First-principles data

RuCp2 adsorbed on Pt(111), with a quarter layer of O in fcc hollows (2×2) (coverage 0.94 per nm², intact) was studied in r2SCAN+rVV10 (remark: the program warned about an electronic state; partly dissociated, with a bond stretched by over 18%; a bond of the surface opens), where its largest change in C-H bond length on adsorption equals 0.018 Å.